Simulation summary

* Cs2Hg6S7 [P42nm]: LAK E_f -0.42 eV/atom
* Ba3Gd2P4S16 [Pbcn]: DFT-PBE E_f -1.20 eV/atom
* orthorhombic osmium diboride: r2SCAN0 E_f -0.31 eV/atom
* L21 Pd2HfIn: HSEsol E_f -0.87 eV/atom